ωB97M-V//r2SCAN+rVV10 predicts that WF6 on hydroxylated β-Ga2O3(010) with 5.8 μ1-OH and 5.8 bridging OH per nm² (0.73 intact molecules per nm²) (remark: not checked against measurements; at best metastable, as a reacted form is lower in r2SCAN+rVV10; a bond of the surface opens) has a binding energy to the surface (negative if bound) of -1.24 eV.

RPBE-D3//r2SCAN+rVV10 gives SiMe2Cl2 adsorbed on fluorinated α-Al2O3(0001), with 15.3 bridging F per nm² (0.73 intact molecules per nm²) (remark: not checked against measurements) a binding energy to the surface (negative if bound) of -0.34 eV.

RPBE//rev-vdW-DF2 predicts that adsorbed SiHCl3 on the Ru/Si-terminated (110) surface of CsCl-type RuSi (remark: the same calculation in rev-vdW-DF2 missed its lab check; some starts fell apart, so it may be short-lived) has a ΔE_ads (negative for stable adsorption) of 0.53 eV and a formation energy taking HCl(g), SiH4(g) and H2(g) as reference states of -1.61 eV.

vdW-DF2 predicts that AlMe2Cl adsorbed on Ir(111), with a quarter layer of O in fcc hollows (2×2) (0.98 intact molecules per nm²) (remark: not checked against measurements; counts from the monomer, though the vapour can be largely dimers; at best metastable, as a reacted form is lower in r2SCAN+rVV10) has a binding energy to the surface (negative if bound) of -1.52 eV.

RPBE//rev-vdW-DF2 predicts that N2 adsorbed on Mo/N-terminated β-Mo2N(001) (remark: the same calculation in rev-vdW-DF2 missed its lab check) has a ΔE_ads (negative for stable adsorption) of -0.55 eV and a ΔE_form (ref. NH3(g) and H2(g)) of 1.06 eV.

r2SCAN+rVV10 gives N2H4 on Si0.5Ge0.5(100) whose Si–Ge dimers carry OH on Si and H on Ge, alternating sides along the row (0.82 intact molecules per nm²) (remark: not checked against measurements; one random arrangement of the alloy) a binding energy to the surface (negative if bound) of -0.81 eV.

rev-vdW-DF2 gives SiH2Br2 adsorbed on the Si-terminated (112) surface of tetragonal MoSi2 (remark: this method missed its lab check) a ΔE_ads (negative for stable adsorption) of -0.47 eV and a formation energy taking HBr(g), SiH4(g) and H2(g) as reference states of -1.99 eV.

RPBE//rev-vdW-DF2 predicts that SiHCl3 on the (0001) surface of ruthenium (remark: the same calculation in rev-vdW-DF2 missed its lab check; some starts fell apart, so it may be short-lived) has a ΔE_ads (negative for stable adsorption) of 0.76 eV and a formation energy taking HCl(g), SiH4(g) and H2(g) as reference states of -1.38 eV.

RPBE//rev-vdW-DF2 gives SiH(CH3)3 on the (111) surface of copper (remark: the same calculation in rev-vdW-DF2 missed its lab check) a ΔE_ads (negative for stable adsorption) of 0.19 eV and a formation energy taking CH4(g), SiH4(g) and H2(g) as reference states of 1.18 eV.

HSE06-D3//r2SCAN+rVV10 predicts that B2H6 on OH/H-terminated Si(100)-(2×1), one of each per dimer, with the OH groups all on one side of the dimer row (0.85 intact molecules per nm²) (remark: not checked against measurements) has a binding energy to the surface (negative if bound) of -0.29 eV.

RPBE-D3//r2SCAN+rVV10 predicts that HfCl4/a-SiO2 (2.1 OSiMe3 nm⁻², 2.1 OH nm⁻²) (0.69 intact molecules per nm²) (remark: not checked against measurements; distant slab atoms move, so it may depend on the cell's size; one small patch, and a learned potential made the glass; the surface is metastable, as it has a lower form) has a binding energy to the surface (negative if bound) of -0.97 eV.

rev-vdW-DF2 predicts that atomic H adsorbed on TiN(111), with a full layer of O in the places of the next N, and H on one O in three (1.08 adsorbates per nm²) (remark: not checked against measurements; an idealized termination; at best metastable, as a reacted form is lower in r2SCAN+rVV10) has a binding energy to the surface (negative if bound) of -1.94 eV and an adsorption energy E_ads, with ½ E(H2) as the adsorbate reference of 0.49 eV.

rev-vdW-DF2 gives WCl6 on clean C54-TiSi2(001) (0.64 intact molecules per nm²) (remark: not checked against measurements; the thin slab distorts; the surface is metastable, as it has a lower form; at best metastable, as a reacted form is lower in r2SCAN+rVV10) a binding energy to the surface (negative if bound) of -3.83 eV.

rev-vdW-DF2//r2SCAN+rVV10 gives atomic F adsorbed on fluorinated wurtzite ZnO(10-10), with 11.9 F per nm² (coverage 0.75 per nm²) (remark: not checked against measurements; the gap nearly closes, so it's sensitive to the cell and method; the surface is metastable, as it has a lower form; a bond of the surface opens) a binding energy to the surface (negative if bound) of -2.54 eV and an adsorption energy E_ads, with ½ E(F2) as the adsorbate reference of -1.37 eV.

r2SCAN+rVV10//rev-vdW-DF2 predicts that Al(CH3CH(CH2)CH3)Cl2 adsorbed on Al-terminated Al3Ti(110) (remark: the same calculation in rev-vdW-DF2 missed its lab check) has a ΔE_ads (negative for stable adsorption) of -1.99 eV and a ΔE_form (ref. Al(s), CH4(g), HCl(g), H2(g)) of -1.35 eV.

HSE06-D3//r2SCAN+rVV10 predicts that SiCl2 adsorbed on amorphous HfO2 with 6.7 OH per nm² (coverage 0.84 per nm², intact) (remark: not checked against measurements; one small patch, and a learned potential made the glass; a bond of the surface opens) has a binding energy to the surface (negative if bound) of -2.21 eV.